Simulation summary

At the GFN1-xTB (tight binding) level, BN [P-6m2, hexagonal] (biaxially strained by +1% in the (0001) plane) shows a total energy per atom referenced to zero strain of 6.031 meV/atom and an average in-plane stress (tensile positive) of 10.21 GPa.

At the LDA level, AlInN<sub>2</sub> [Pmc2<sub>1</sub>, orthorhombic] (biaxially strained by +0.8% in the (001) plane) shows a total energy per atom referenced to zero strain of 1.703 meV/atom and an average in-plane stress (tensile positive) of 2.717 GPa.